Calculated properties

- decomposition of surface-bound MoBr2 to surface-bound MoBr and Br on Mo(110) with 23.2 coadsorbed B atoms per nm², 1.12 nm² cell: r2SCAN+rVV10//rev-vdW-DF2 (remark: the same calculation in rev-vdW-DF2 missed its lab check on clean surfaces' barriers; no saddle, as the path falls straight to the products) energy of the highest point on the proposed path relative to the adsorbed reactant 0.01 eV, highest energy on the proposed pathway, referenced to products adsorbed on separate slabs 0.45 eV
- surface dissociation step PF3* + * → PF2* + F* on Al/Ir-terminated IrAl(110): optB88-vdW//rev-vdW-DF2 (remark: the same calculation in rev-vdW-DF2 missed its lab check; no saddle, as the path falls straight to the products) energy of the highest point on the proposed path relative to the adsorbed reactant 0.17 eV, top of the proposed energy profile, with the gas-phase reactant as the zero of energy -1.75 eV
- splitting of surface-bound C2H2 into 2 surface-bound CH fragments on rhodium(111) with a pre-existing carbon coverage of 4.0 atoms per nm², 1.01 nm² cell: optB88-vdW//rev-vdW-DF2 (remark: the same calculation in rev-vdW-DF2 missed its lab check on clean surfaces' barriers; the barrier may be far too high, as the top wasn't joined to the reactant; no saddle, as the path falls straight to the products) energy of the highest point on the proposed path relative to the adsorbed reactant 0.76 eV, highest energy on the proposed pathway, referenced to products adsorbed on separate slabs 0.92 eV
- reaction Ru(dmpd)2* → Ru(CH3C(CH)CHC(CH2)CH3)(dmpd)* + H* on Ru(0001), dmpd: 2,4-dimethylpentadienyl: optB88-vdW//rev-vdW-DF2 (remark: the same calculation in rev-vdW-DF2 missed its lab check; the barrier may be too low, as DFT didn't follow the whole path; no saddle, as the path falls straight to the products) energy of the highest point on the proposed path relative to the adsorbed reactant 0.17 eV, top of the proposed energy profile, with the gas-phase reactant as the zero of energy -0.94 eV
- surface dissociation step SiClF* + * → SiF* + Cl* on Ni/Si-terminated NiSi(111): r2SCAN+rVV10//rev-vdW-DF2 (remark: the same calculation in rev-vdW-DF2 missed its lab check; no saddle, as the path falls straight to the products) energy of the highest point on the proposed path relative to the adsorbed reactant 0.18 eV
- on Ir(211), the step Ir(cyclo-CCHCHCHCH)(CO)2(a) → Ir(CO)2(a) + cyclo-CCHCHCHCH(a): r2SCAN+rVV10//rev-vdW-DF2 (remark: the same calculation in rev-vdW-DF2 missed its lab check; no saddle, and the path may rise further) energy of the highest point on the proposed path relative to the adsorbed reactant 0.48 eV
- Al(CH3CH(CH2)CH3)(CH3)* → Al(CH3)* + CH3CH(CH2)CH3* on the Al-terminated γ-TiAl(110) surface: rev-vdW-DF2 (remark: this method missed its lab check; no saddle, as the path falls straight to the products) energy of the highest point on the proposed path relative to the adsorbed reactant 0.04 eV
- reaction Ni(dmap)* → Ni* + dmap* on Si-terminated NiSi2(111), dmap: 1-dimethylamino-2-propoxide: r2SCAN+rVV10//rev-vdW-DF2 (remark: the same calculation in rev-vdW-DF2 missed its lab check; no saddle was found on the path) energy of the highest point on the proposed path relative to the adsorbed reactant 0.64 eV
- reaction CuCl* → Cu* + Cl* on Al-terminated θ-CuAl2(001) precovered with 4.1 CH3 per nm², 1.46 nm² cell: RPBE//rev-vdW-DF2 (remark: the surface itself rearranges; an adsorbed state may be short-lived; it may split as it lands; no saddle, as the path falls straight to the products) energy of the highest point on the proposed path relative to the adsorbed reactant 0.08 eV
- loss of SiH2 from cyclo[CH(SiH2)CHCHCHCH](a) to give Cp(a) + SiH2(a) on tetragonal-phase MoSi2 (Si-terminated (112) surface): r2SCAN+rVV10//rev-vdW-DF2 (remark: the same calculation in rev-vdW-DF2 missed its lab check; the surface itself rearranges; no saddle, as the path falls straight to the products) energy of the highest point on the proposed path relative to the adsorbed reactant 1.03 eV
- SiH2OC(CH3)(CHC(CH3)(O))(a) → SiHOC(CH3)(CHC(CH3)(O))(a) + H(a) on CoSi2 (111) with Si termination: optB88-vdW//rev-vdW-DF2 (remark: the same calculation in rev-vdW-DF2 missed its lab check; no saddle, as the path falls straight to the products; the top lies below the separated reactants or products) energy of the highest point on the proposed path relative to the adsorbed reactant -0.07 eV
- the reaction AlH(N(CH3)3)* → AlH* + N(CH3)3* on Al-terminated RuAl(100): RPBE//rev-vdW-DF2 (remark: no saddle was found on the path) energy of the highest point on the proposed path relative to the adsorbed reactant 0.19 eV